Calculated properties

1. Sc(10-10)/monolayer antimonene contact: r²SCAN+rVV10 with HSE06 band edges (remark: the sheet didn't stay whole; this method failed a lab check: a barrier's change between two contacts, against spectra) electron Schottky barrier 1.351 eV, hole Schottky barrier 0.118 eV
2. P-6m2 MoP(10-10)/P42/mnm MgSb2O6(100) stack: r²SCAN+rVV10 minimum atom–atom distance between film and substrate 1.57 Å, interface dipole barrier -0.82 eV